Computed values

The (100) surface of MgZn5O6 (C2/m) (12.8 Å film) was studied in r2SCAN+D4, where its surface energy per unit area equals 1.05 J/m^2.
Within r²SCAN, the (11-20) surface of Hf2WTiC4 (#160) (4.7 Å thick film) is found to have a nearest-neighbor distance averaged over all atoms of 2.140 Å, a distance between the top and bottom atomic planes of the slab of 3.233 Å and a closest atom–atom distance of 2.042 Å.